Calculated properties

(2×2) oxygen-covered Ru(0001) surface (¼ ML in threefold hcp sites), reaction [C6H5N]* + Hf(NMe2)4 → NMe2* + [C6H5N]Hf(NMe2)3 (Hf(NMe2)4 = tetrakis(dimethylamido)hafnium) at a full inhibitor layer of aniline (bound by aniline → C6H6N* + ½ H2; 4.0 per nm²), less one molecule per cell,, 1.76 nm² surface unit cell | r2SCAN+rVV10 | atoms-in-molecules (AIM) charge of the reacting Ru atom at the transition state: 0.41 e | atoms-in-molecules (AIM) charge of the reacting Hf atom at the transition state: 2.50 e